Computed values

r2SCAN+rVV10 predicts that P4/mmm TaRu(111) on Pnnm OsP2(101) (remark: this method failed a lab check: work of separation) has a separation work of 4.14 J/m².